At the rVV10 level, a vanadium-on-Sn substitution (site 2 of 2) in hexagonal SnC (P63mc) (6.25% V doping, +0.8% biaxial strain in the (0001) plane) shows a total magnetic moment per cell of 1 μ_B and a largest atomic spin magnetic moment of 0.717 μ_B.
According to GGA-PBE, the (110) rock-salt MgO surface (9.0 Å thin film) has an electron affinity (EA) of 2.64 eV. When MgO (Fm-3m) is measured, the electron affinity is 1 eV.
According to GGA-PBEsol, the (110) orthorhombic MoWSi4 surface (Cmme) (5.9 Å thin film) has an average nearest-neighbor distance of 2.423 Å, a slab thickness between the outermost nuclei of 5.366 Å and a min. internuclear distance of 2.332 Å.
At the PBE0@PBE level, the (100) t-ZrO2 surface (9.1 Å thin film) shows a computed lowest direct band-gap energy E_dir of 5.679 eV. Measurements on ZrO2 (tetragonal, P42/nmc) find a smallest direct gap of 5.87 eV (film, nanostructure, 5 nm layers in Al2O3 nanolaminate, Al2O3 absorption subtracted, optical transmission and reflection).
According to HSE06@PBE, the (11-20) trigonal Zn2SSe surface (P3m1) (7.9 Å thin film) has a computed band gap of 3.31 eV.
According to HSE06@PBE, the neutral point defect Si_Ge (site 2 of 5) in trigonal Ge5Si (P3m1) (24-atom simulation cell) (remark: doubtful: the step to a band edge, which was taken from another method's bands, may not hold here) has a computed largest energy gap near the Fermi level of 0.975 eV and a computed E_gap (HOMO-LUMO) of 0.975 eV.
According to SCAN, Fe5Co2Ni3 (P2/m) has a DOS near EF (about ±0.4 eV) of 0.738 states/eV per atom, a spin polarization near the Fermi level of -62.93 % and a largest atomic spin magnetic moment of 2.819 μ_B.
At the GGA-PBEsol level, a (111) film of Pt3Gd (thickness ≈ 9 Å) shows a lattice parameter along the a axis of 5.771 Å, an average nearest-neighbor distance of 2.827 Å and a thickness between the outermost atoms of 7.465 Å.